Computed values

Calculations on Ga3AlP4 (space group I-42m) with a fit to the RPA's screening (on r2SCAN's bands) yield a screening wave vector of 1.23 Å⁻¹.
Calculations on PdAlSn (space group F-43m) with r2SCAN yield a formation energy from the elements of -0.49 eV atom⁻¹.